With WC, we obtain for Cu3Au-type HfIr3 a density of states within about 0.4 eV of the Fermi level of 0.703 states/eV per atom.